First-principles data

isolated system of one neutral osmium atom and one neutral iridium atom, lowest-energy electronic solution found, vs. two non-interacting atoms
functional: scalar-relativistic MP2
remark: not checked against measurements; lacks spin-orbit coupling, which matters here; less sure, as one determinant describes the pair poorly; far from CCSD(T), as second order isn't enough
interaction energy (2 Å apart): -4.719 eV

an isolated pair of neutral La and Pb atoms, lowest electronic state found, relative to the separate atoms
functional: scalar-relativistic PBE0
remark: not checked against measurements; lacks spin-orbit coupling, which matters here
interaction energy (2 Å apart): 6.903 eV
interaction energy (2.2 Å apart): 1.838 eV
interaction energy (2.4 Å apart): -0.634 eV
interaction energy (2.6 Å apart): -1.614 eV

an isolated pair of neutral Os and Tl atoms, lowest electronic state found, relative to the separate atoms
functional: scalar-relativistic Hartree-Fock
remark: not checked against measurements; lacks spin-orbit coupling, which matters here
interaction energy (1.2 Å apart): 150.3 eV
interaction energy (1.3 Å apart): 100.2 eV
interaction energy (1.4 Å apart): 67.59 eV
interaction energy (1.5 Å apart): 46.14 eV
interaction energy (1.6 Å apart): 31.33 eV
interaction energy (1.8 Å apart): 13.96 eV

an isolated pair of neutral Lu and Ta atoms, lowest electronic state found, relative to the separate atoms
functional: scalar-relativistic ωB97M-V
remark: not checked against measurements
interaction energy (0.4 Å apart): 9855.0 eV
interaction energy (0.45 Å apart): 6843.6 eV
interaction energy (0.5 Å apart): 4836.5 eV
interaction energy (0.6 Å apart): 2475.7 eV
interaction energy (0.7 Å apart): 1320.5 eV
interaction energy (0.8 Å apart): 744.5 eV